Calculated properties

With r2SCAN meta-GGA, we obtain for antipolar orthorhombic Pbca HfO₂ with cation fractions of 6.25% lanthanum and 6.25% tantalum (polar-phase (001) in-plane lattice, ε_∥ = 0%, this phase in its lowest-energy epitaxial orientation, single quasirandom Hf₂₈La₂Ta₂O₆₄ supercell) (remark: not checked against measurements) a total energy difference with respect to the Pca2_1 ferroelectric film of -12.2 meV per formula unit.
With HSE06 on r2SCAN+rVV10 geometries, we obtain for polar Pca2₁ Hf₀.₅Zr₀.₅O₂ containing Sr on 3.12% of cation sites together with compensating O-site vacancies on 1.56% of O sites (polar-phase (001) in-plane lattice, ε_∥ = -2%, this phase in its lowest-energy epitaxial orientation, single quasirandom Zr₁₆Hf₁₅SrO₆₃ supercell) (remark: not checked against measurements) a total energy difference with respect to the Pca2_1 ferroelectric film of -27.3 meV per formula unit.
With HSE06 on r2SCAN+rVV10 geometries, we obtain for calcium-doped tetragonal HfO₂ (space group P42/nmc) with Ca on 6.25% of its cation sites and compensating vacancies on 3.12% of its O sites (polar-phase (111) in-plane lattice, ε_∥ = 0%, this phase in its lowest-energy epitaxial orientation, single quasirandom Hf₃₀Ca₂O₆₂ supercell) (remark: the same calculation in r2SCAN+rVV10 missed its lab check; the tetragonal cell is distorted, and is tetragonal only on average) a total energy difference with respect to the Pca2_1 ferroelectric film of -15.3 meV per formula unit.
Calculations on monoclinic (P21/c) ZrO2 with Ga on 6.25% of the cation sites and compensating vacancies on 1.56% of the O sites (clamped to the polar phase's (111) plane at +2% biaxial strain, in its own lowest orientation, one quasi-random Zr30Ga2O63 cell) with r2SCAN+rVV10 (remark: not checked against measurements) yield a total energy difference with respect to the Pca2_1 ferroelectric film of 6.7 meV per formula unit.
With r2SCAN+rVV10, we obtain for monoclinic (P21/c) ZrO2 with N on 3.12% of the anion sites and compensating vacancies on 1.56% of the O sites (clamped to the polar phase's (111) plane at +2% biaxial strain, in its own lowest orientation, Zr32O61N2 cell) (remark: not checked against measurements) a total energy difference with respect to the Pca2_1 ferroelectric film of -12.3 meV per formula unit.
Calculations on HfO₂ + 6.25 at.% Mg (cation basis), orthorhombic Pbca, antipolar, with 3.12% of O sites empty to balance the dopant charge (polar-phase (111) in-plane lattice, ε_∥ = 0%, this phase in its lowest-energy epitaxial orientation, single quasirandom Hf₃₀Mg₂O₆₂ supercell) with HSE06 on r2SCAN+rVV10 geometries (remark: not checked against measurements) yield a total energy difference with respect to the Pca2_1 ferroelectric film of -6.0 meV per formula unit.
Calculations on the P21/c monoclinic phase of Hf₀.₅Zr₀.₅O₂ with Ba dopants at 3.12% of cation sites and charge-neutralizing O vacancies at 1.56% of sites (polar-phase (111) in-plane lattice, ε_∥ = 0%, this phase in its lowest-energy epitaxial orientation, single quasirandom Zr₁₆Hf₁₅BaO₆₃ supercell) with DFT (PBEsol) (remark: not checked against measurements; the monoclinic phase is strongly distorted) yield a total energy difference with respect to the Pca2_1 ferroelectric film of 56.6 meV per formula unit.
Calculations on the P21/c monoclinic phase of ZrO₂ with Zn dopants at 3.12% of cation sites and charge-neutralizing O vacancies at 1.56% of sites (polar-phase (001) in-plane lattice, ε_∥ = 0%, this phase in its lowest-energy epitaxial orientation, single quasirandom Zr₃₁ZnO₆₃ supercell) with DFT (PBEsol) (remark: not checked against measurements) yield a total energy difference with respect to the Pca2_1 ferroelectric film of -45.9 meV per formula unit.
With DFT (PBEsol), we obtain for tetragonal ZrO₂ in P42/nmc with non-compensating O vacancies at 3.12% of the O sites (Zr₃₂O₆₂ cell, energetically most favorable orientation of this phase when held to the polar phase's (111) plane at -2% equibiaxial strain) (remark: the same calculation in r2SCAN+rVV10 missed its lab check) a total energy difference with respect to the Pca2_1 ferroelectric film of 0.8 meV per formula unit.
With DFT-LDA, we obtain for the P21/c monoclinic phase of HfO₂ with Y dopants at 6.25% of cation sites and charge-neutralizing O vacancies at 1.56% of sites (polar-phase (001) in-plane lattice, ε_∥ = +3%, this phase in its lowest-energy epitaxial orientation, single quasirandom Hf₃₀Y₂O₆₃ supercell) (remark: not checked against measurements) a total energy difference with respect to the Pca2_1 ferroelectric film of -106.1 meV per formula unit.
With HSE06 on r2SCAN+rVV10 geometries, we obtain for polar Pca2₁ Hf₀.₅Zr₀.₅O₂ containing Ca on 6.25% of cation sites together with compensating O-site vacancies on 3.12% of O sites (polar-phase (111) in-plane lattice, ε_∥ = -2%, this phase in its lowest-energy epitaxial orientation, single quasirandom Hf₁₅Zr₁₅Ca₂O₆₂ supercell) (remark: not checked against measurements) a total energy difference with respect to the Pca2_1 ferroelectric film of 0.0 meV per formula unit.
Calculations on lanthanum-doped tetragonal ZrO₂ (space group P42/nmc) with La on 6.25% of its cation sites and compensating vacancies on 1.56% of its O sites (polar-phase (001) in-plane lattice, ε_∥ = -1%, this phase in its lowest-energy epitaxial orientation, single quasirandom Zr₃₀La₂O₆₃ supercell) with DFT (PBEsol) (remark: the same calculation in r2SCAN+rVV10 missed its lab check) yield a total energy difference with respect to the Pca2_1 ferroelectric film of 0.4 meV per formula unit.
With r2SCAN+rVV10, we obtain for antipolar orthorhombic (Pbca) HfO2 with La on 6.25% of the cation sites and compensating vacancies on 1.56% of the O sites (clamped to the polar phase's (111) plane at -2% biaxial strain, in its own lowest orientation, one quasi-random Hf30La2O63 cell) (remark: not checked against measurements) a total energy difference with respect to the Pca2_1 ferroelectric film of -8.8 meV per formula unit.
With DFT-LDA, we obtain for the polar Pca2₁ phase of ZrO₂ with 12.5 cat.% Ti (polar-phase (001) in-plane lattice, ε_∥ = -2%, this phase in its lowest-energy epitaxial orientation, single quasirandom Zr₂₈Ti₄O₆₄ supercell) (remark: not checked against measurements) a total energy difference with respect to the Pca2_1 ferroelectric film of -21.2 meV per formula unit.
With DFT-LDA, we obtain for HfO₂ + 6.25 at.% Sr (cation basis), orthorhombic Pbca, antipolar, with 3.12% of O sites empty to balance the dopant charge (polar-phase (001) in-plane lattice, ε_∥ = 0%, this phase in its lowest-energy epitaxial orientation, single quasirandom Hf₃₀Sr₂O₆₂ supercell) (remark: not checked against measurements) a total energy difference with respect to the Pca2_1 ferroelectric film of -27.8 meV per formula unit.
With r2SCAN+rVV10, we obtain for tetragonal P42/nmc Hf₀.₅Zr₀.₅O₂ with N occupying 3.12% of anion sites and compensating V_O on 1.56% of O sites (polar-phase (111) in-plane lattice, ε_∥ = 0%, this phase in its lowest-energy epitaxial orientation, single quasirandom Hf₁₆Zr₁₆O₆₁N₂ supercell) (remark: this method missed its lab check) a total energy difference with respect to the Pca2_1 ferroelectric film of 28.4 meV per formula unit.
Calculations on m-phase ZrO₂ (P21/c) with a cerium content of 12.5% of all cations (polar-phase (001) in-plane lattice, ε_∥ = 0%, this phase in its lowest-energy epitaxial orientation, single quasirandom Zr₂₈Ce₄O₆₄ supercell) with r2SCAN+rVV10 (remark: not checked against measurements) yield a total energy difference with respect to the Pca2_1 ferroelectric film of -3.0 meV per formula unit.
Calculations on Hf₀.₅Zr₀.₅O₂ + 12.5 at.% La (cation basis), orthorhombic Pbca, antipolar, with 3.12% of O sites empty to balance the dopant charge (polar-phase (001) in-plane lattice, ε_∥ = 0%, this phase in its lowest-energy epitaxial orientation, single quasirandom Hf₁₄Zr₁₄La₄O₆₂ supercell) with DFT-LDA (remark: not checked against measurements) yield a total energy difference with respect to the Pca2_1 ferroelectric film of 2.3 meV per formula unit.
Calculations on HfO₂ + 12.5 at.% Gd (cation basis), orthorhombic Pbca, antipolar, with 3.12% of O sites empty to balance the dopant charge (polar-phase (001) in-plane lattice, ε_∥ = 0%, this phase in its lowest-energy epitaxial orientation, single quasirandom Hf₂₈Gd₄O₆₂ supercell) with r2SCAN meta-GGA (remark: not checked against measurements) yield a total energy difference with respect to the Pca2_1 ferroelectric film of -1.4 meV per formula unit.
Calculations on monoclinic (P21/c) HfO2 with N on 3.12% of the anion sites and compensating vacancies on 1.56% of the O sites (clamped to the polar phase's (111) plane at +2% biaxial strain, in its own lowest orientation, Hf32O61N2 cell) with r2SCAN+rVV10 (remark: not checked against measurements) yield a total energy difference with respect to the Pca2_1 ferroelectric film of -17.1 meV per formula unit.
With HSE06 on r2SCAN+rVV10 geometries, we obtain for aluminum-doped tetragonal Hf₀.₅Zr₀.₅O₂ (space group P42/nmc) with Al on 12.5% of its cation sites and compensating vacancies on 3.12% of its O sites (polar-phase (001) in-plane lattice, ε_∥ = 0%, this phase in its lowest-energy epitaxial orientation, single quasirandom Hf₁₄Zr₁₄Al₄O₆₂ supercell) (remark: the same calculation in r2SCAN+rVV10 missed its lab check; a more distorted form of the stress-free polar phase is lower; the tetragonal cell is distorted, and is tetragonal only on average) a total energy difference with respect to the Pca2_1 ferroelectric film of -51.4 meV per formula unit.
With DFT (PBEsol), we obtain for ZrO₂ + 6.25 at.% In (cation basis), orthorhombic Pbca, antipolar, with 1.56% of O sites empty to balance the dopant charge (polar-phase (001) in-plane lattice, ε_∥ = +2%, this phase in its lowest-energy epitaxial orientation, single quasirandom Zr₃₀In₂O₆₃ supercell) (remark: not checked against measurements) a total energy difference with respect to the Pca2_1 ferroelectric film of -17.3 meV per formula unit.
Calculations on barium-doped tetragonal ZrO₂ (space group P42/nmc) with Ba on 6.25% of its cation sites and compensating vacancies on 3.12% of its O sites (polar-phase (111) in-plane lattice, ε_∥ = -2%, this phase in its lowest-energy epitaxial orientation, single quasirandom Zr₃₀Ba₂O₆₂ supercell) with DFT-LDA (remark: the same calculation in r2SCAN+rVV10 missed its lab check; the tetragonal cell is distorted, and is tetragonal only on average) yield a total energy difference with respect to the Pca2_1 ferroelectric film of -36.9 meV per formula unit.